Task: estimate the harmonic transition-state theory on optB88-vdW//rev-vdW-DF2 result for the reaction MoO(OH)I2* + H* → MoOI2* + H2O* on the Mo(110) surface (remark: the same calculation in rev-vdW-DF2 missed its lab check on barriers; only an estimate, as no saddle converged; further bonds break past the saddle).
Answer: log10 of the forward rate constant in site⁻¹ s⁻¹ at 200 °C and unit coverages -2.5, log10 of the forward rate constant in site⁻¹ s⁻¹ at 300 °C and unit coverages 0.3, log10 of the forward rate constant in site⁻¹ s⁻¹ at 400 °C and unit coverages 2.2 and log10 of the reverse rate constant in s⁻¹ at 300 °C, per site at unit coverages 10.5